According to HSE06, a neutral missing sodium atom in cubic Na₃PoF [No. 221] (40 atoms per supercell) has a calculated widest gap near the Fermi level of 2.172 eV and a calculated gap between filled and empty levels of 0.000 eV.